DFT (PBEsol) gives Nb4CP3 (Pmmm) (at 20 GPa) a lattice parameter a of 3.303 Å, a b-axis length of 4.767 Å, a c-axis lattice parameter of 6.876 Å, a density of 7.310 g/cm^3, a mean nearest-neighbour distance of 2.305 Å and a shortest C nearest-neighbour distance of 2.183 Å.
r2SCAN meta-GGA predicts that Ag3CuIn4 (Pmm2, orthorhombic) ((001) in-plane biaxial strain of +0.75%) has a lattice parameter a of 3.166 Å, a b-axis length of 8.838 Å, a c-axis lattice parameter of 5.831 Å, a density of 8.616 g/cm^3, a mean nearest-neighbour distance of 2.825 Å and a shortest In nearest-neighbour distance of 2.762 Å.
rev-vdW-DF2 predicts that As2PCl (P3m1, trigonal) has a lattice parameter a of 3.717 Å, a c-axis lattice parameter of 21.21 Å, a density of 4.245 g/cm^3 and a mean nearest-neighbour distance of 2.544 Å.
rev-vdW-DF2 gives W2Se3Te (P3m1, trigonal) (under 4 GPa) a lattice parameter a of 3.314 Å, a c-axis lattice parameter of 12.78 Å, a density of 9.999 g/cm^3 and a mean nearest-neighbour distance of 2.566 Å.